[r2SCAN+rVV10] C9H12BrN3O4S (P-1): average QTAIM charge of C = 0.50 e, average QTAIM charge of H = 0.09 e, average QTAIM charge of O = -1.28 e, average QTAIM charge of N = -1.34 e, average QTAIM charge of S = 3.65 e, average QTAIM charge of Br = -0.05 e
[r2SCAN+U+rVV10] K3Tl3CrBr8 (C2/m): average QTAIM charge of K = 0.84 e, average QTAIM charge of Tl = 0.68 e, average QTAIM charge of Cr = 1.30 e, average QTAIM charge of Br = -0.73 e
[r2SCAN meta-GGA] Ac1 Na9 S12 Si4 (C2): average QTAIM charge of Na = 0.87 e, average QTAIM charge of Ac = 2.12 e, average QTAIM charge of Si = 2.00 e, average QTAIM charge of S = -1.49 e
[r2SCAN+rVV10] SrCeAsP (R3m): average QTAIM charge of Sr = 1.43 e, average QTAIM charge of Ce = 1.70 e, average QTAIM charge of As = -1.52 e, average QTAIM charge of P = -1.60 e
[r2SCAN meta-GGA] Th(AsO4)Br (C2/m): average QTAIM charge of Th = 2.85 e, average QTAIM charge of As = 2.89 e, average QTAIM charge of O = -1.27 e, average QTAIM charge of Br = -0.66 e
[r2SCAN meta-GGA] Ba1 Ca2 Ge2 (P2_1/m): average QTAIM charge of Ba = 1.18 e, average QTAIM charge of Ca = 1.30 e, average QTAIM charge of Ge = -1.89 e
[r2SCAN+rVV10] C7H5FN3S4 (P-42_1m): average QTAIM charge of C = 0.41 e, average QTAIM charge of H = 0.04 e, average QTAIM charge of N = -1.33 e, average QTAIM charge of S = 0.40 e, average QTAIM charge of F = -0.68 e
[r2SCAN+U] Rb2Cu3PuF12 (P-1): average QTAIM charge of Rb = 0.94 e, average QTAIM charge of Cu = 1.43 e, average QTAIM charge of Pu = 2.72 e, average QTAIM charge of F = -0.74 e